r2SCAN+rVV10 gives a freestanding HfO₂ membrane with (111) faces and 8 cation layers, derived from the polar oIII polymorph (Pca2_1) (polar axis ∥ c, double-sided H₂O adsorption at 4 per 45 Å² per face) (remark: not checked against measurements) a layer-averaged bond length for cation layer 7 (layer 1 at the positive polar face) of 2.122 Å and a layer-averaged bond length for cation layer 8 (layer 1 at the positive polar face) of 2.125 Å. r2SCAN+rVV10 predicts that a freestanding Hf₀.₅Zr₀.₅O₂ membrane with (100) faces and 7 cation layers, derived from the polar oIII polymorph (Pca2_1) (P ∥ c, alternating Hf/Zr planes, unpassivated) (remark: not checked against measurements) has a layer-averaged bond length for cation layer 7 (layer 1 at the positive polar face) of 2.051 Å.